{"formula": "Cs2Sn2Br3I3", "sg": "Pmmm", "xc": "WC", "remark": "doubtful: it includes the strain energy of another functional's geometry", "formation energy [eV per atom]": -1.19}
{"formula": "pilsenite (Bi4Te3)", "sg": "R-3m", "xc": "LAK", "remark": "doubtful: it includes the strain energy of another functional's geometry", "formation energy [eV per atom]": -0.04}